DFT results

freestanding (010)-oriented Hf₀.₅Zr₀.₅O₂ thin film 6 cation layers thick, cut from the ferroelectric orthorhombic Pca2_1 phase, polar axis c, Hf and Zr in alternate planes, 2×1 cell, bare, doped with 1 Ge for Hf per 53 Å² cell, dopants in the outermost cation layer | r2SCAN on r2SCAN+rVV10 geometries (remark: the same calculation in r2SCAN+rVV10 missed its lab check) | E(Ge at site) − E(Ge at mid-film), negative if favorable: -0.620 eV per Ge